Simulation summary

[HSE] AuCoCaGe2 (I-4m2): net magnetic moment μ = 0.40 Bohr magnetons per atom
[PET-MAD-S 1.6 (machine-learned potential)] Ir4Ta2ScYSb4 (Pm), 1 + 1 superlattice: formation energy from the elements = -0.83 eV/atom